{"formula": "La4Ti3O12", "sg": "R-3", "xc": "r2SCAN", "Pugh ratio (K/G)": 2.11, "longitudinal elastic wave velocity (vl) [km s⁻¹]": 6.52, "shear wave velocity [km s⁻¹]": 3.51, "vm [km s⁻¹]": 3.92, "Debye temp. [K]": 505, "κ_min [W/m·K]": 1.4}
{"formula": "Zr2CoCu", "sg": "Fm-3m, #225", "xc": "r2SCAN", "ωp [eV]": 4.24, "Fermi-surface rms average of vF [×10⁵ m/s]": 4.39, "resistivity–mean free path product (ρλ) [×10⁻¹⁶ Ω m²]": 13.1, "degree of transport spin polarisation [%]": 29}
{"formula": "SnGe2Se3", "sg": "P21/m, #11", "xc": "r2SCAN+rVV10 shifted to the HSE06 gap", "index of refraction at 589 nm for light polarized 22° from the c-axis": 4.56, "refractive index at 589 nm for light polarized at 30° to a": 5.25, "real part of the refractive index for E ∥ b at 589 nm": 5.65}
{"formula": "SrGaSn2", "sg": "C2/c, #15", "xc": "r2SCAN", "spectral width of the indefinite-permittivity range [eV]": 0.00, "average interband contribution to Im(ε) in the 800–2500 nm range": 34}
{"formula": "La2Mg4PtAg", "sg": "Amm2, #38", "xc": "r2SCAN", "NN Mg–Pt separation [Å]": 2.79, "NN Mg–Ag separation [Å]": 2.87, "NN La–Pt separation [Å]": 2.98, "NN La–Ag separation [Å]": 3.02}
{"formula": "Ag2CdGeTe4", "sg": "I-4", "xc": "r2SCAN+SOC", "valence-band spin-splitting energy [meV]": 0.00, "α (VB spin splitting) [eV Å]": 0.26, "magnitude of the conduction-band spin splitting [meV]": 0.00, "CB spin-splitting coefficient α [eV Å]": 0.29}
{"formula": "PrAs", "sg": "Fm-3m, #225", "xc": "r2SCAN+rVV10", "DOS at EF [per eV per atom]": 0.088}
{"formula": "Ba5Ag2F12", "sg": "C2/m, #12", "xc": "r2SCAN", "CBM effective mass [m_0]": 0.74}
{"formula": "Ba3Al2As4", "sg": "Pnma", "xc": "r2SCAN+rVV10", "electron effective mass me* along the a direction [m_0]": 0.48, "electron effective mass along [010] [m_0]": 2.9, "electron effective mass along the c axis [m_0]": 4.7}
{"formula": "Li2SrSiS4", "sg": "I-42m, #121", "xc": "r2SCAN", "splitting of the top two valence bands [eV]": 0.35}
{"formula": "CuTc2O8", "sg": "P-1, #2", "xc": "r2SCAN+rVV10", "density of states effective mass of holes [m_0]": 13, "VB effective density of states at room temperature [cm⁻³]": 1.2e+21, "E(VB) − E(VB−1) in the spin channel of the valence-band maximum [eV]": 0.36}
{"formula": "In4Sn", "sg": "C2/m, #12", "xc": "r2SCAN", "number of electrons in occupied 5s states per In atom": 1.3, "In 5s-band center vs. EF (occupied states) [eV]": -4.48, "number of electrons in occupied 5p states per In atom": 1.7, "In 5p-band center vs. EF (occupied states) [eV]": -3.69, "number of electrons in occupied 5s states per Sn atom": 1.6, "Sn 5s-band center vs. EF (occupied states) [eV]": -6.50}